Compound; Symmetry; System; Theory; Remark; Result
a-SiOₓ (x = 1.5, Si44O66 model); -; reaction Si-O + H2 → Si-H + H-O of one molecule with one Si-O bond, at the bond with the lowest-energy activated complex found; r2SCAN on r2SCAN+rVV10 geometries; "barely checked against measurements; the glass is a bond-switching model; probably about 0.2 eV too low, to judge by coupled cluster on molecules"; activation barrier (from the molecule's lowest state beside the bond) 1.96 eV
single Nb atom adsorbed on Rh(111); -; -; RPBE; the same calculation in r2SCAN+rVV10 missed its lab check on barriers; hopping diffusion barrier in the easiest direction 0.362 eV
amorphous Ga-Zn oxide (Ga:Zn = 1:1); -; "O atom (of a hydroxyl; neighbours Ga at 1.87 Å (which has 4 O), Ga at 2.06 Å (5 O); H at 0.972 Å; 0.97 Å from the defect) at interstitial H (charge +1; as a hydroxyl; nearest metals Ga at 2.4 Å, Ga at 2.4 Å, Ga at 2.9 Å, Ga at 3.1 Å and Ga at 3.7 Å), 1 eV broadening, energy scale calibrated to ZnO's measured peak"; r2SCAN with a full core hole; "such values missed their lab check; a learned potential made the glass"; "onset of the O K-edge absorption (where the cross-section reaches 0.25 Mb) 533.93 eV; centroid of the O K-edge absorption (over 528 to 548 eV) 539.33 eV; peak energy of the O K-edge absorption (1st of 2 peaks) 536.7 eV; peak energy of the O K-edge absorption (2nd of 2 peaks) 542.3 eV"
bare CoSi2(111), ending in a Si-Co-Si trilayer; -; ordered monolayer of the carboxylic acid C11H5F17O2 (R-COOH → RCOO* + ½ H2, R = 1H,1H,2H,2H-perfluorodecyl); BEEF-vdW on rev-vdW-DF2 geometries; this kind of calculation missed its lab check; packing density with the lowest energy per molecule (out of 2.34, 2.73 and 3.28) 3.28 molecules/nm²
α-cristobalite SiO2(101) with 4.9 single silanols per nm²; -; band of the O-H stretch of hydrogen-bonded OH bonded to Si (one mode per cell) at the reacting site after the step Hf-O-H* + Ti(OMe)4 → Hf-O-Ti(OMe)3* + MeOH (earlier: HfCl4 binds at O-H and loses Cl as HCl, then H2O replaces the grafted group's Cl with OH, releasing HCl (three times)), 1.6 nm² cell; rev-vdW-DF2; "not checked against measurements; the product may have lower forms"; infrared intensity (per cell, field normal to the surface) 360 km/mol
SiH3CH3(ads) → CH3(ads) + SiH3(ads) on the Si-terminated (10-12) surface of NbSi2 at a N(CH3)2 precoverage of 3.9 nm⁻²; -; lateral cell area: 1.53 nm²; optB88-vdW//rev-vdW-DF2; "the same calculation in rev-vdW-DF2 missed its lab check on clean surfaces' barriers; the surface itself rearranges; the layer rearranges into a higher form than its reference, and a lower one may exist; the clean surface was searched harder than the layer; it binds differently on the clean surface"; energy of the transition state less that on the clean surface, both relative to the gas 1.37 eV
polar orthorhombic (Pca21) Hf0.5Zr0.5O2; -; Hf16Zr16O64 SQS (one configuration), (011) film strained biaxially by 0%, collective polarization reversal with role reversal of polar and spacer layers; r2SCAN+rVV10; "this method missed its lab check; real films switch at far lower fields"; "intrinsic coercive field from the path's steepest slope (forward) 14.7 MV/cm; intrinsic coercive field from the path's steepest slope (backward) 14.6 MV/cm"
monoclinic HfO2(-111), bare; -; reaction Si2H6 → SiH3* + SiH3* (dissociative adsorption), lateral cell size 1.31 nm²; HSE06-D3(BJ)//r2SCAN+rVV10; "r2SCAN+rVV10 missed its lab check on barriers; a barrierless path may exist; a higher saddle may lie on the way"; "activation barrier (from the adsorbed state) 0.60 eV; transition-state energy (relative to the separated reactants) -0.67 eV; reverse barrier 1.02 eV; overall barrier (largest rise from any state to a later one) 0.60 eV"
amorphous gallium zinc oxide with an atomic Ga:Zn ratio of 5:1; -; "O atom (bonded to 3 Ga; 2.81 Å from the defect) at an O vacancy (charge 0; the missing O was bonded to 2 Ga and 1 Zn; nearest metals Zn at 1.6 Å, Ga at 1.7 Å, Ga at 1.7 Å, Ga at 3.2 Å and Ga at 3.7 Å)"; r²SCAN; "not checked against measurements; a learned potential made the glass; with the core hole its sign may differ"; "initial-state O 1s binding-energy shift (relative to its element's mean in the defect-free film) 0.71 eV; initial-state O 1s binding-energy shift (relative to the same atom without the defect) 0.05 eV"
amorphous-phase Ga2O3; -; "Ga atom (neighbours O at 1.86, 1.89, 1.93, 2.00 and 2.01 Å; nearest metal Ga at 2.76 Å; 3.6 Å from the defect) at an O vacancy (charge +2; the missing O was bonded to 3 Ga; nearest metals Ga at 1.6 Å, Ga at 2.0 Å, Ga at 2.1 Å, Ga at 3.6 Å and Ga at 3.6 Å)"; HSE06 on r2SCAN geometries; "such values missed their lab check; a learned potential made the glass; includes a lasting rearrangement of the glass"; "quadrupole coupling C_Q of ⁷¹Ga 10.5 MHz; field-gradient asymmetry η 0.45"
wolfram (W); Im-3m; solute element Ru at the (110)-oriented free surface, stepped (5 4 -1) surface without reconstruction, 11.6 Å terraces, steps parallel to [1-11], one first-layer W at the terrace center replaced by Ru for every 8.2 Å of step; PBEsol; -; magnetic moment of Ru 0.0 μB
B1 zirconium(III) nitride; -; Pt-for-Zr substitution; r²SCAN; not checked against measurements; "lowest principal value of the elastic dipole (positive if it expands the crystal) 6.3 eV; middle principal value of the elastic dipole (positive if it expands the crystal) 7.1 eV; highest principal value of the elastic dipole (positive if it expands the crystal) 11.1 eV"
interstitial H in non-crystalline Sn-Zn oxide of metal ratio Sn:Zn = 1:1; -; number of atoms: 155, sample index: 2, Fermi level: CBM, reference: ½H2; r²SCAN; "a learned potential made the glass; not checked against measurements"; formation energy at the most stable site (charge +1) -1.41 eV
6-layer stack of BN in Ab Bc Ca Bc Ca Bc stacking; -; stacking order: bottom → top, anions: uppercase; r2SCAN+rVV10; not checked against measurements; "mean electrostatic potential at layer 2's atoms minus layer 1's (from the bottom) 143.4 mV; electron transfer upward from layer 1 to layer 2 -3.27 ×10¹² cm⁻²; mean electrostatic potential at layer 3's atoms minus layer 2's (from the bottom) 122.4 mV; electron transfer upward from layer 2 to layer 3 -3.24 ×10¹² cm⁻²; mean electrostatic potential at layer 4's atoms minus layer 3's (from the bottom) -117.3 mV; electron transfer upward from layer 3 to layer 4 3.30 ×10¹² cm⁻²"
reaction Si2H6* → 2 SiH3* on Ni/Si-terminated NiSi(111) precovered with 1.9 Me-amd per nm²; -; 1.54 nm² cell, Me-amd: N,N'-dimethylacetamidinate; RPBE//rev-vdW-DF2; "an adsorbed state may be short-lived; the search may have missed a lower arrangement of the layer; the barrier may be far too high, as the top wasn't joined to the reactant; getting through the layer probably has a higher barrier; no saddle, as the path falls straight to the products; the reactant is unbound in this method, so this means little"; energy of the proposed path's top above the adsorbed reactant 0.27 eV
a-In–Ga–Zn–O with cation ratio In:Ga:Zn = 3:2:1; -; "O atom (neighbours Ga at 1.87 Å (which has 4 O), Zn at 1.91 Å (3 O), In at 2.18 Å (5 O), In at 2.48 Å (6 O); 2.47 Å from the defect) at an O vacancy (charge +2; the missing O was bonded to 2 In, 1 Ga and 1 Zn; nearest metals In at 2.3 Å, In at 2.3 Å, Ga at 2.3 Å, Zn at 2.4 Å and Ga at 3.6 Å), broadening of 1 eV, energy axis shifted so the ZnO peak matches experiment"; r2SCAN with half a core hole; "such values missed their lab check; a learned potential made the glass; includes a lasting rearrangement of the glass"; "onset of the O K-edge absorption (where the cross-section reaches 0.25 Mb) 532.50 eV; centroid of the O K-edge absorption (over 528 to 548 eV) 538.63 eV; peak energy of the O K-edge absorption (1st of 2 peaks) 535.0 eV; peak energy of the O K-edge absorption (2nd of 2 peaks) 538.3 eV"
C-type yttrium sesquioxide; -; complex of a N-for-O substitution and a N-for-O substitution, global-minimum configuration found for each charge state; r²SCAN; not checked against measurements; "relaxation volume (charge +2, Fermi level at the valence band top) 6.7 Å³; relaxation volume (charge +2, Fermi level at the conduction band bottom) 15.4 Å³"
AlH(CH3) on iodine-covered, Al-terminated θ-CuAl2(001) (I coverage 6.8 nm⁻²); -; lateral cell area: 1.46 nm²; RPBE//rev-vdW-DF2; "the same calculation in rev-vdW-DF2 missed its lab check on clean surfaces; the surface itself rearranges; it binds differently on the clean surface"; change in adsorption energy from the clean surface (positive if weaker) 0.00 eV
hydroxylated (0001) surface of wurtzite ZnO with 5.6 bridging OH groups per nm²; -; "surface Zn atom (bonded to 3 O, and to O of the adsorbate; 1.4 Å below the adsorbate-free surface's top heavy atom; one of 2 alike) beside the adsorbed product of the step OH* + HCOOH → O2CH* + H2O, surface coverage 0.92 nm⁻²"; r2SCAN ΔSCF on r2SCAN+rVV10 geometries; "the slab has an unscreened polarization field; the slab's own field lowers the top's lines by roughly 0.2 eV against the substrate's; the product may have lower forms"; "core-level Zn 2p3/2 binding-energy shift (relative to the substrate's own line) 0.19 eV; initial-state part of the Zn 2p3/2 shift (relative to the substrate's own line) 0.01 eV"
Sc–O bond cleavage in Sc(OH)2(H2O)-OSc(OH)2(H2O) (a cluster model of Sc2O3) by HF2⁻ in aqueous solution; -; 1 M etchant, 3 more waters treated explicitly, bond from the metal to the incoming group forms first; ωB97M-V/C-PCM//B3LYP-D4; "this method missed its lab check; the metal has fewer neighbors than in many solids, so may react far more easily than its film; the metal may hold too few waters; ωB97M-V's barriers on metals are below measured ones; forms with a further bridge, which can be much lower, were left out"; log10 of the Eyring rate per bond in s⁻¹ (25 °C, 1 mol/L of etchant) 1.6
a-Al2O3 on a-SiO2; -; "O vacancy (charge +2; 3.1 Å into the amorphous SiO2 from the interface; nearest its centre are Si at 2.3 Å, O at 2.5 Å and O at 2.6 Å) in a stack"; PBEsol on HSE06 geometries; "atoms' shifts narrowly missed their lab check; one small model of the interface; atoms move off their sites"; "initial-state Si 2p binding-energy shift caused by the defect (one atom 2.3 Å from the defect's centre) 1.75 eV; initial-state O 1s binding-energy shift caused by the defect (one atom 2.5 Å from the defect's centre) 1.65 eV; initial-state O 1s binding-energy shift caused by the defect (one atom 2.6 Å from the defect's centre) 0.86 eV; initial-state O 1s binding-energy shift caused by the defect (one atom 2.7 Å from the defect's centre, the 3rd highest in value of 3 sorts there) 0.75 eV; initial-state O 1s binding-energy shift caused by the defect (one atom 2.7 Å from the defect's centre, the 2nd highest in value of 3 sorts there) 0.92 eV; initial-state O 1s binding-energy shift caused by the defect (one atom 2.7 Å from the defect's centre, the highest in value of 3 sorts there) 1.41 eV"
Au at the coincidence interface of Cu(111) with Ta-terminated trigonal Ta2N(0001); -; substituting on the most compressed Cu site, one solute atom per 0.72 nm², matched at 13:9 surface cells, rotated by 13.9°, Ta2N strained by -1.2% and -1.2%; r²SCAN; "not checked against measurements; an idealized interface, with no sites tried inside the Ta2N"; segregation energy from a substitutional site in bulk Cu (negative if bound) 0.55 eV
B2H6 adsorbed on the clean La2O3(0001) surface of the hexagonal phase; -; adsorbed as the whole molecule, 0.83 per square nanometre; rev-vdW-DF2//r2SCAN+rVV10; "not checked against measurements; at best metastable, as a reacted form is lower in r2SCAN+rVV10"; adsorption energy (negative if bound) -0.30 eV
cassiterite (tin(IV) oxide); -; complex of a Zn-for-Sn substitution and a Zn-for-Sn substitution, charge -3, spin 1/2, about Cs symmetry, nucleus: Sn with 6 O at 2.01 to 2.10 Å, 3.69 Å from the atom with the most spin; PBEsol on HSE06 geometries; "a mean over unlike nuclei or directions; another electronic state than HSE06's"; net spin on the atom (in its Voronoi cell) 0.000 electrons
loss of one H atom from adsorbed NiHCl to the surface, forming NiCl* and H*, on Al-terminated NiAl(100); -; -; rev-vdW-DF2; this method puts whole depositions too far uphill; reaction energy (each species adsorbed separately) 0.18 eV
reactant complex of the gas-phase protolysis Pt(MeCp)(CH3)Cl2 + HCl → Pt(MeCp)Cl3 + CH4; -; spin singlet; ωB97X-D3(BJ); -; "H-C distance (bond that the reaction forms) 3.23 Å; H-C Mayer bond order (bond that the reaction forms) 0.00"
amorphous indium gallium oxide with an atomic In:Ga ratio of 3:1; -; "O atom (bonded to 4 In; 3.34 Å from the defect) at interstitial H (charge +1; as a hydroxyl; nearest metals In at 2.5 Å, In at 2.7 Å, In at 2.9 Å, In at 3.2 Å and In at 3.3 Å)"; HSE06 on r2SCAN geometries; "such values missed their lab check; a learned potential made the glass"; quadrupole coupling C_Q of ¹⁷O 3.44 MHz
a-In–Ga–Zn–O with cation ratio In:Ga:Zn = 1:3:2; -; "Zn atom (bonded to 4 O; to 5 O without the defect; 3.80 Å from the defect) at an O vacancy (charge 0; the missing O was bonded to 1 Ga and 3 Zn; nearest metals Zn at 1.2 Å, Ga at 1.4 Å, Zn at 3.0 Å, Zn at 3.2 Å and Ga at 3.2 Å)"; LAK on r2SCAN geometries; "such values missed their lab check; a learned potential made the glass; includes a lasting rearrangement of the glass"; quadrupole coupling C_Q of ⁶⁷Zn 29.2 MHz
elementary step CH3CH2OH* → CH2CH2OH* + H* on PF3-covered Mo(110) with 3.6 preadsorbed PF3 per nm²; -; lateral cell area: 1.12 nm²; optB88-vdW//rev-vdW-DF2; the same calculation in rev-vdW-DF2 missed its lab check on clean surfaces' barriers; "activation barrier from the adsorbed reactant 0.77 eV; reverse activation barrier from the separately adsorbed products 1.22 eV; energy of the transition state less that on the clean surface, both relative to the gas -0.38 eV"
one V adatom on free-standing monolayer h-BN carrying a single Stone-Wales defect; -; at its adsorption site for approach from above; r2SCAN+rVV10; the atom heals the defect; "Bader charge of V 1.42 e; Hirshfeld moment of V 1.07 μB; net spin moment 1 μB; shortest V-N distance 1.86 Å; shortest V-B distance 2.00 Å"
4H-SiC; P63mc; Al on C's site, on the quasi-cubic site of C, net spin 2 μB at charge +3 and 1 μB at charge +2; DD-r2SCAN; "the spin is unsure; the same atoms are lower as another defect; such values missed their lab check"; "relaxation energy (charge +3, from the geometry of charge +2) 0.45 eV; Huang Rhys factor (charge +3, from the geometry of charge +2) 8.5; effective phonon energy (charge +3, along the +3/+2 configuration coordinate) 46 meV; relaxation energy (charge +2, from the geometry of charge +3) 0.48 eV; Huang Rhys factor (charge +2, from the geometry of charge +3) 8.6; effective phonon energy (charge +2, along the +3/+2 configuration coordinate) 50 meV"
Ru(dmbd)(CO)3 adsorbed on Al-terminated RuAl(100) precovered with 22.3 Ru per nm²; -; 1.61 nm² cell, dmbd: 2,3-dimethylbutadiene; optB88-vdW//rev-vdW-DF2; "the same calculation in rev-vdW-DF2 missed its lab check on clean surfaces; an adsorbed state may be short-lived; it may split as it lands; the search may have missed a lower arrangement of the layer; it binds differently on the clean surface"; change in adsorption energy from the clean surface (positive if weaker) -3.82 eV